Computed values

We ran PBEsol ΔSCF on r²SCAN+rVV10 geometries on an N atom (in C6H18N3Si; bonded to 2 C and Si, and to Zn of the surface) of reacted SiH(NMe2)3 (split into C6H18N3Si (on O and Zn) and H (on Ga)) on bare a-InGaZnO4 (coverage 0.86 per nm²) (remark: not checked against measurements; one small patch, and a learned potential made the glass; other products may be lower) and found that its core-level N 1s binding-energy shift (relative to N bonded to 2 C and Si in gaseous SiH(NMe2)3) is 1.41 eV.

When the etch step (*O)2Si(CH3)2 + H2O(g) → (*O)Si(CH3)2(OH) + *OH (H2O breaking the Si-O back bond) on amorphous SiO2 with 4.1 × 10¹⁴ Si-CH3 groups/cm² (at the Si that starts bonded to O at 1.64, O at 1.65, C at 1.84 and C at 1.85 Å, whose 1.64 Å bond breaks, 1.45 nm² cell) is calculated with transition-state theory on RPBE//r²SCAN+rVV10 (remark: r2SCAN+rVV10 missed its lab check on barriers; a higher saddle may lie on the way; may include the release of crowding strain; one patch of a glass that a learned potential made; one site of one small amorphous model), the log10 of the rate of crossing the barrier in s⁻¹ (from the gas at 1 Torr, per free site, 25 °C) is -22.5, the log10 of the rate of crossing the barrier in s⁻¹ (from the gas at 1 Torr, per free site, 250 °C) is -11.9 and the log10 of the rate of crossing the barrier in s⁻¹ (from the gas at 1 Torr, per free site, 600 °C) is -6.1.